Calculated properties

At the DFT-r2SCAN level, Sr₂Al₂O₅ in Ima2, no. 46 (remark: has imaginary modes) shows a maximum imaginary frequency in the phonon spectrum (given as negative) of -78 cm^-1, a maximum phonon frequency of 899 cm^-1 and a zone-center wavenumber νLO of the highest longitudinal mode of 899 cm^-1.

According to r2SCAN+U, KMnCl₂F in P4/mmm, no. 123 (remark: has imaginary modes) has a maximum imaginary frequency in the phonon spectrum (given as negative) of -36 cm^-1, a maximum phonon frequency of 511 cm^-1 and a zone-center wavenumber νLO of the highest longitudinal mode of 511 cm^-1.